When tetragonal BrCl₅PdTl₂ [I4mm] is calculated with r²SCAN, the electron effective mass is 0.59 m_0.

We ran r²SCAN on monoclinic Al₅As₂N₃ [C2] and found that its electron effective mass is 0.30 m_0.

When monoclinic CrCs₄S₃Se [Cm] is calculated with r²SCAN (remark: doubtful), the electron effective mass is 2.44 m_0.

We ran r²SCAN on Lu5ScIrO12 [P1] (remark: doubtful) and found that its electron effective mass is 1.63 m_0.

When orthorhombic Cs₃S₂Se₂Ta [Fmm2] is calculated with GGA-PBEsol, the electron effective mass is 0.94 m_0.

We ran LDA on a nanosheet of rhombohedral ordered GaSe₀.₅S₀.₅ [R3m] (layer count 3) and found that its electron effective mass is 0.40 m_0.

When a sheet of γ-InSe [R3m] (2 layers) is calculated with r²SCAN+D3(BJ), the electron effective mass is 0.17 m_0.

When CsRbPdH4 [I-4m2] is calculated with HISS, the electron effective mass is 0.69 m_0.

When Cs4ZnCdSb2H2 [Pm] is calculated with GGA-PBEsol, the electron effective mass is 0.40 m_0.

When monoclinic As₄In₂Sr₃ [C2/m] is calculated with r²SCAN, the electron effective mass is 0.35 m_0.

When triclinic Ba₈HgO₁₂Zn₃ [P1] is calculated with GGA-PBEsol, the electron effective mass is 0.57 m_0.

We ran r²SCAN on orthorhombic GaO₂Tl [Ima2] and found that its electron effective mass is 0.50 m_0.